Calculations on Sc3Bi2Te (C2/m) with r2SCAN+rVV10 yield a mass density of 7.17 g cm⁻³, an energy relative to competing phases of 20 meV atom⁻¹, an E_coh per atom of 4.39 eV/atom and a D(E_F) of 0.39 per eV per atom.